Computed values

1. CuAu-ordered GaAlAs2 [P-4m2], -1.2% biaxial strain in the (110) plane: RPBE E_strained − E_unstrained 2.328 meV per atom, mean in-plane stress (negative in compression) -1.301 GPa
2. CdTe, (001) plane strained biaxially by +1.5%, remaining dimensions unchanged: Stillinger-Weber (force field) E_strained − E_unstrained 4.453 meV per atom, mean in-plane stress (negative in compression) 1.362 GPa
3. wurtzite InN [P63mc], +3.6% uniaxial strain along [11-20]: GFN1-xTB (tight binding) E_strained − E_unstrained 5.891 meV per atom, longitudinal stress in uniaxial tension (+) or compression (−) 3.049 GPa
4. fcc Ca [Fm-3m], +1% biaxial strain parallel to (111): DFT (PBE) E_strained − E_unstrained 1.115 meV per atom, mean in-plane stress (negative in compression) 0.484 GPa
5. zinc-blende ZnS [F-43m], -1.5% biaxial strain parallel to (001): Stillinger-Weber (force field) E_strained − E_unstrained 2.748 meV per atom, mean in-plane stress (negative in compression) -1.600 GPa
6. rock-salt NbC [Fm-3m], -1.6% biaxial strain parallel to (001): MEAM (force field) E_strained − E_unstrained 11.76 meV per atom, mean in-plane stress (negative in compression) -10.27 GPa
7. LaAlGe [I41md], +2.4% biaxial strain parallel to (001): PET-OMAD-S (machine-learned potential) E_strained − E_unstrained 9.211 meV per atom, mean in-plane stress (negative in compression) 2.551 GPa
8. Ir, uniaxial strain ∥ [001]: +3.6%, transverse dimensions constant: GFN1-xTB (tight binding) E_strained − E_unstrained 21.75 meV per atom, longitudinal stress in uniaxial tension (+) or compression (−) 11.02 GPa
9. TiSi3C4 [P-4m2], +1% biaxial strain in the (001) plane: PET-OMat-S (machine-learned potential) E_strained − E_unstrained 2.372 meV per atom, mean in-plane stress (negative in compression) 3.347 GPa
10. PbTiO3 [P4mm], +3% biaxial strain parallel to (001): optB88-vdW E_strained − E_unstrained 11.61 meV per atom, mean in-plane stress (negative in compression) 5.402 GPa
11. zinc-blende GaP [F-43m], -3% biaxial strain in the (111) plane: GFN1-xTB (tight binding) E_strained − E_unstrained 20.69 meV per atom, mean in-plane stress (negative in compression) -5.163 GPa
12. tetragonal LiInO2, +1% biaxial strain parallel to (001): PBE+D3 E_strained − E_unstrained 1.361 meV per atom, mean in-plane stress (negative in compression) 1.964 GPa
13. NaInO2 [R-3m], +1% uniaxial strain along [0001], other dimensions held: PET-OMat-S (machine-learned potential) E_strained − E_unstrained 0.525 meV per atom, longitudinal stress in uniaxial tension (+) or compression (−) 1.297 GPa
14. graphite (C) [P63/mmc], +0.5% biaxial strain parallel to (0001): optB88-vdW E_strained − E_unstrained 1.497 meV per atom, mean in-plane stress (negative in compression) 6.023 GPa
15. zinc-blende CdS, +1.2% biaxial strain parallel to (001): DFT (PBEsol) (remark: doubtful) E_strained − E_unstrained 0.916 meV per atom
16. tetragonal PtS, uniaxial strain ∥ [001]: -2.25%, transverse dimensions constant: DFT (PBE) E_strained − E_unstrained 9.302 meV per atom, longitudinal stress in uniaxial tension (+) or compression (−) -6.953 GPa
17. antifluorite Mg2Si, +3% [001] uniaxial strain: r²SCAN+rVV10 E_strained − E_unstrained 6.972 meV per atom, longitudinal stress in uniaxial tension (+) or compression (−) 3.527 GPa
18. Ti2Ga [P63/mmc], -3% biaxial strain in the (0001) plane: MACE-MPA-0 (machine-learned potential) E_strained − E_unstrained 32.53 meV per atom, mean in-plane stress (negative in compression) -11.31 GPa
19. ZnO, +1% biaxial strain parallel to (0001): Tersoff (force field) E_strained − E_unstrained 1.620 meV per atom, mean in-plane stress (negative in compression) 2.204 GPa
20. ordered Si0.5Sn0.5 [P-6m2], (0001) plane strained biaxially by +2.25%, remaining dimensions unchanged: DFT (PBE) E_strained − E_unstrained 11.54 meV per atom, mean in-plane stress (negative in compression) 2.742 GPa
21. CuAu-ordered GaP0.5As0.5, -3% biaxial strain parallel to (001): DFT (r2SCAN) E_strained − E_unstrained 17.89 meV per atom, mean in-plane stress (negative in compression) -4.569 GPa
22. CsO [Immm], +2.4% biaxial strain in the (001) plane: BLYP+D3 E_strained − E_unstrained 3.830 meV per atom, mean in-plane stress (negative in compression) 0.878 GPa
23. AuGa2 [Fm-3m], +1.5% biaxial strain in the (001) plane: DFT (PBEsol) (remark: doubtful) E_strained − E_unstrained 2.301 meV per atom
24. LiZnN [F-43m], +3% biaxial strain in the (111) plane, other dimensions held: DFT (PBEsol) E_strained − E_unstrained 14.22 meV per atom, mean in-plane stress (negative in compression) 7.684 GPa
25. Al, +0.5% [110] uniaxial strain: PET-MAD-S 1.6 (machine-learned potential) E_strained − E_unstrained 0.073 meV per atom, longitudinal stress in uniaxial tension (+) or compression (−) 0.365 GPa
26. MgO, +2.4% biaxial strain parallel to (001): r²SCAN+D3(BJ) E_strained − E_unstrained 11.66 meV per atom, mean in-plane stress (negative in compression) 7.843 GPa
27. ZnTe, (001) plane strained biaxially by +1.6%, remaining dimensions unchanged: revPBE E_strained − E_unstrained 4.018 meV per atom, mean in-plane stress (negative in compression) 1.309 GPa
28. CsBr2F [P4/mmm], +1% biaxial strain parallel to (001): AM05 E_strained − E_unstrained 0.607 meV per atom, mean in-plane stress (negative in compression) 0.261 GPa
29. AlAs, -2.25% biaxial strain parallel to (001): PBE+D3(BJ) E_strained − E_unstrained 8.268 meV per atom, mean in-plane stress (negative in compression) -2.631 GPa
30. Cu, -2.25% biaxial strain parallel to (001): DFT (r2SCAN) (remark: doubtful) E_strained − E_unstrained 7.220 meV per atom
31. BaCu2S2 [I4/mmm], (001) plane strained biaxially by +3%, remaining dimensions unchanged: PET-MAD-S 1.6 (machine-learned potential) E_strained − E_unstrained 16.22 meV per atom, mean in-plane stress (negative in compression) 4.204 GPa
32. Ge2SiC [P-4m2], uniaxial strain ∥ [001]: -3%, transverse dimensions constant: PET-MAD-S 1.6 (machine-learned potential) E_strained − E_unstrained 9.816 meV per atom, longitudinal stress in uniaxial tension (+) or compression (−) -6.481 GPa